Computed values

HSE06 hybrid DFT run on SrCaSb4 [P-1], +1% biaxial strain in the (001) plane, other dimensions held finished: E_strained − E_unstrained = 1.832 meV atom⁻¹, half-trace of the in-plane stress tensor (compression negative) = 0.941 GPa